First-principles data

1. In5Ga3Se7S (#156): r2SCAN-L calculated bandgap energy 0.8 eV
2. BiSe2 (C2/m): GLLB-SC electron effective mass 0.25 m_0
3. MgY2SiSe6 (#148): DFT-r2SCAN directional harmonic mean hole mass ⟨1/mh*⟩⁻¹ 0.301 m_0
4. MgLi2SiTe4 (#121): PET-OMat-S+D3(BJ) (machine-learned potential) heat of formation -0.6 eV atom⁻¹